At the HSE06 hybrid DFT level, O vacancy with added Cl near the amorphous La₂O₃/amorphous SiO₂ interface (0.5 Å into the a-La₂O₃ from interface 1) (remark: one site in one model; a nearby site is lower; a lower state of another sort isn't counted; a lower structure may be missing; not checked against measurements) shows a binding energy (positive if bound) relative to a free Cl atom (Fermi level at the VBM of amorphous La2O3) of 2.73 eV. According to r2SCAN meta-GGA, a germanium dangling bond with three germanium neighbors after chlorine addition, close to the interface of SiO₂ with Ge(001) (1.0 Å on the germanium side of interface no. 2) (remark: one site in one model; the site was built around H, so may be tight; a lower structure may be missing; not checked against measurements) has a binding energy (positive if bound) relative to a free Cl atom (charge 0 before and after) of 3.21 eV, a binding energy (positive if bound) relative to a free Cl atom (Fermi level at the VBM of Ge) of 2.95 eV, a binding energy (positive if bound) relative to a free Cl atom (Fermi level at mid-gap of Ge) of 2.82 eV and a binding energy (positive if bound) relative to a free Cl atom (Fermi level at the CBM of Ge) of 2.69 eV. According to r2SCAN meta-GGA, O vacancy with added Cl near the amorphous Al₂O₃/amorphous SiO₂ interface (0.6 Å into the a-Al₂O₃ from interface 1) (remark: one site in one model; not checked against measurements) has a binding energy (positive if bound) relative to a free Cl atom (charge +1 before and after) of 4.30 eV and a binding energy (positive if bound) relative to a free Cl atom (Fermi level at mid-gap of amorphous Al2O3) of 3.38 eV. According to HISS, a near-interface V_O plus Cl for SiO₂ on Si₃N₄ (0.2 Å into the a-Si₃N₄ from interface 1) (remark: one site in one model; not checked against measurements) has a binding energy (positive if bound) relative to a free Cl atom (charge 0 before and after) of 1.24 eV.